First-principles data

1. TiNbW4N6 (Pmm2): r2SCAN a-axis lattice constant 2.882 Å, cell length b 8.525 Å, unit-cell parameter c 4.980 Å